Computed values

* F6Na2Ti (P-31m, No. 162), neutral Na vacancy (VNa), 27-atom supercell, referenced to the pure elements: DFT-r2SCAN formation enthalpy 7.1 eV
* Al6As5P (C222, No. 21), neutral Al vacancy (VAl) (next to 4 As), 48-atom supercell, referenced to the pure elements: DFT-HSE06 formation enthalpy 4.8 eV
* Cr4TaTi (F-43m, No. 216), neutral Cr vacancy (VCr), 24-atom supercell, referenced to the pure elements: DFT-r2SCAN formation enthalpy 3.2 eV
* B2CoMg2Rh5 (P4/mbm, No. 127), neutral Co vacancy (VCo), 40-atom supercell, referenced to the pure elements: DFT-HSE06 (remark: doubtful: it includes the strain energy of another functional's geometry) formation enthalpy 2.3 eV